Calculated properties

rVV10 gives ErISe (Pmmn, no. 59) (remark: not the ground state; doubtful: the run may have ended in a false, metastable or unconverged electronic or spin state) a unit-cell edge length a of 4.223 angstrom and a c lattice constant of 8.671 angstrom.